compound; system; functional; remark; result
OH-terminated amorphous SiO2 (4.1 OH nm⁻²); "HfCl4 adsorbed on a full inhibitor layer of tris(dimethylamino)(methyl)silane (bound by SiMe(NMe2)3 + H* → SiC5H15N2* + C2H7N; 1.4 per nm²), 1.45 nm² surface unit cell"; r²SCAN+rVV10; "one patch of a glass that a learned potential made; the slab has a lower form"; "closest approach of the molecule's Hf to any surface O atom 2.35 Å; precursor Hf height relative to the top of the undisturbed layer (highest heavy atom) -1.6 Å; net Bader charge of the adsorbed molecule -0.02 e"
hydroxylated monoclinic ZrO2(-111) with 4.5 bridging OH nm⁻²; HfI4 adsorbed, 1.33 nm² surface unit cell; r²SCAN+rVV10; includes a rearrangement of the surface; "closest approach of the molecule's Hf to any surface O atom 2.06 Å; closest approach of the molecule's I to any surface Zr atom 3.34 Å; largest Hf-I bond stretch on adsorption 10 %; net Bader charge of the adsorbed molecule -0.06 e"